Task: estimate the LDA result for a sheet of Sb2Te3 (space group R-3m) (1 layer).
Answer: electron affinity χ 4.2 eV

Q: What does PBE+D3 give for ordered Mg₀.₅Zn₀.₅O(110) surface (space group #123) (8.5-Å-thick slab)?
A: The electron affinity χ is 3.0 eV.

Task: estimate the HSE06@PBE result for ordered In₀.₂₅Ga₀.₇₅P(112̄0) surface (space group #156) (9.9-Å-thick slab).
Answer: electron affinity χ 3.6 eV

Task: estimate the PBE0@PBE result for ordered Ge₀.₅Si₀.₅O₂(010) surface (space group #65) (6.2-Å-thick slab).
Answer: electron affinity χ 4.8 eV

Task: estimate the AM05 result for the (101) surface of beta-BaZn2As2 (space group I4/mmm) (11.7 Å film).
Answer: electron affinity χ 3.8 eV

Task: estimate the GGA-PBE result for GeN₄Si₂(010) surface (space group #11) (5.9-Å-thick slab).
Answer: electron affinity χ 4.5 eV

Task: estimate the r²SCAN result for the (11-20) surface of wurtzite MgTe (space group P63mc) (11.4 Å film).
Answer: electron affinity χ 2.8 eV

Task: estimate the PBE+D3 result for As₃Ga₂In(010) surface (space group #44) (6.2-Å-thick slab).
Answer: electron affinity χ 4.7 eV